First-principles data

Formula & System & Theory & Remark & Effective coordination number in cation layer 1 from the surface, averaged over both faces & Effective coordination number in cation layer 2 from the surface, averaged over both faces & Effective coordination number in cation layer 3 from the surface, averaged over both faces \\
\hline
free-standing HfO2 slab (parent phase: tetragonal P42/nmc, orientation: (101), cation layers: 5) & bare surfaces, 2 × 1 lateral supercell, indices for lattice parameters 3.6, 3.6 and 5.2 Å & r2SCAN+rVV10 & not checked against measurements & 6.2 & 7.1 & 7.0 \\